Simulation summary

CClN (space group Pmmn, No. 59), at 3 GPa by rVV10 => theoretical band gap 4.86 eV
ZrV3CN3 (space group Amm2) by PET-OMAD-S (machine-learned potential) => volume 9.4 Å³/atom
manganese aluminum (space group Pm-3m, No. 221), (111) plane strained biaxially by -1% by DFT-r2SCAN => volume 13.7 Å³/atom
Li2RbBN2 (space group I4/mmm, No. 139) by DFT-r2SCAN (remark: doubtful: two programs disagree under PBEsol) => lattice thermal conductivity along the c axis at 300 K 2.132 W/(m K)
ordered Mg0.5Zn0.5Zr (space group P4mm, No. 99) by HSEsol+SOC => theoretical band gap 0.00 eV
TiNbSi4C6 (space group Pmm2) by DFT-r2SCAN => density of states within about 0.4 eV of the Fermi level 0.199 states/eV per atom
PdMoZr2 (space group P4/mmm, No. 123) by r2SCAN+SOC => theoretical band gap 0.00 eV
ordered Sn0.25Si0.75 (space group P-3m1, No. 164), uniaxial [0001] strain of +1.5% by PET-OMAD-S (machine-learned potential) => mean lattice thermal conductivity at 300 K 30.98 W/(m K), lattice thermal conductivity across the c axis at 300 K 36.39 W/(m K), lattice thermal conductivity along the c axis at 300 K 20.14 W/(m K), mean lattice thermal conductivity at 300 K with a single isotope of each element 33.97 W/(m K)